First-principles data

HfC [R3m] by GGA-PBE -> calculated density 9.944 g/cm3, average nearest-neighbor distance 2.169 angstrom, unit-cell edge length a 3.623 angstrom, c 92.36 angstrom, mean bond length between the Hf site and its 4 nearest neighbours 2.181 angstrom; vs experiment: HfC (fcc, Fm-3m): density = 12.3 g/cm³